Computed values

| Compound | Symmetry | System | Functional | Remark | ⁹¹Zr Fermi contact term A_iso [MHz] |
|---|---|---|---|---|---|
| baddeleyite (ZrO2) | - | pair made of a nitrogen dopant on an oxygen site and a chlorine dopant on an oxygen site, charge -1, spin 1/2, on the O site with 4 Zr at a mean 2.21 Å and the O site with 3 Zr at a mean 2.09 Å, about C1 symmetry, nucleus: Zr with 7 O at 2.06 to 2.30 Å, 5.56 Å from the atom with the most spin | HSE06 | hardly checked against measurements for such a metal; much of the isotropic part may be the PAW potential's error; the isotropic part is numerically unsure by about 3 MHz; the orbital term is left out, and may be large; the isotropic part lacks core polarization | -5.34 |
| HfZrO4 | Pc, No. 7 | tantalum dopant on a hafnium site, polar orthorhombic phase, Hf and Zr in alternate (001) planes, charge -1, spin 1, about C1 symmetry, nucleus: Zr with 7 O at 2.05 to 2.33 Å, 3.36 Å from the atom with the most spin | PBEsol on HSE06 geometries | hardly checked against measurements for such a metal; the isotropic part is numerically unsure by about 3 MHz; the isotropic part lacks core polarization | 4.48 |